DFT results

With HSE06, we obtain for the Hf$_{Zr}$-Cl$_{O}$ associate in m-ZrO$_{2}$ (charge 0, spin 1/2, on the O site with 3 Zr at a mean 2.09 Å, about C1 symmetry, nucleus: Zr with 6 O at 2.10 to 2.27 Å and 1 Cl at 2.44 Å, with the most spin) (remark: hardly checked against measurements for such a metal; much of the isotropic part may be the PAW potential's error; the isotropic part is numerically unsure by about 3 MHz; the orbital term is left out, and may be large; the isotropic part lacks core polarization) an isotropic hyperfine parameter a for zirconium-91 of 61.4 MHz.